When one N atom replacing one O atom in amorphous In-Ga-Zn oxide (In:Ga:Zn atomic ratio 1:4:1) (O site originally coordinated by two Ga (1.82, 1.83 Å) and one Zn (2.02 Å), Fermi level at the CBM, referenced to ½N₂ and ½O₂) is calculated with DD-PBE0 (remark: a learned potential made the glass; not checked against measurements, and a related check on crystals missed; one site in one model; includes a lasting rearrangement of the glass), the formation energy at charge +1 is 6.15 eV.
We ran RPBE//rev-vdW-DF2 on AlH2Cp adsorbed on Al-terminated Al3Ti(110) (remark: the same calculation in rev-vdW-DF2 missed its lab check) and found that its formation energy (against AlH2Cp(g)) is -1.33 eV and its ΔE_f (vs. Al(s), CH₄(g), H₂(g)) is 5.83 eV.
When SiBrCH3 adsorbed on Si-terminated C49-TiSi2(021) (axes a < c < b) is calculated with rev-vdW-DF2 (remark: this method missed its lab check; some starts fell apart, so it may be short-lived), the formation energy referenced to gas-phase CH₄, SiH₄, HBr and H₂ is -1.39 eV.
When an adsorbed Ir atom on F-covered Ir(211) (F coverage 5.5 nm⁻²) (A = 1.09 nm²) is calculated with optB88-vdW//rev-vdW-DF2 (remark: the same calculation in rev-vdW-DF2 missed its lab check on clean surfaces; an adsorbed state may be short-lived), the formation energy with respect to Ir(s) is 0.91 eV and the change in adsorption energy relative to the clean surface (positive = weaker binding) is 0.42 eV.